Calculated properties

Formula & Symmetry & Method & Formation enthalpy [eV/atom] \\
\hline
BaSn(PO4)2 & C2/m & r2SCAN+rVV10 & -2.64 \\
CdAg$_2$SiTe$_3$S & P1 & HSE06+D3 & -0.26 \\
Pt$_2$YSi & Pnma & DFT-r2SCAN & -1.24 \\
Ni$_3$Sr$_2$ & Cmce & DFT-r2SCAN & 0.04 \\
In2SnS & I-42d & HSE06+D3 & -0.22 \\
ZrRh & Cmcm & DFT-r2SCAN & -0.87 \\
NiMgGe$_2$O$_6$ & C2/c & r2SCAN+U & -2.05 \\
BiZr2O2 & I4/mmm & r2SCAN+rVV10 & -2.43 \\